DFT results

Crystal; System; Functional; Remark; Valence band maximum below the vacuum level [eV]
TiZr2S6; sheet, uniaxially strained in-plane by +1.2%, normal to a shortest lattice vector; HSE03; -; 6.61
ordered WSe1.5Te0.5; sheet, uniaxially strained in-plane by +1.5%, normal to a shortest lattice vector; r2SCAN; doubtful; 5.41